DFT results

Q: What does r2SCAN+rVV10 give for Tl$_3$ZrSb$_3$S$_8$ (R-3m)?
A: The bulk over shear modulus is 1.68, the longitudinal sound speed is 3.78 km/s, the transverse sound speed is 2.18 km/s, the mean sound speed is 2.42 km/s, the Debye temperature is 242 K and the minimum lattice thermal conductivity is 0.51 W/(m K).

Task: estimate the r2SCAN+rVV10 result for Cs$_2$KBi$_2$Cl$_9$ (P321).
Answer: hole mass (in the ab plane) 3.3 m_e and hole mass (along c) 0.82 m_e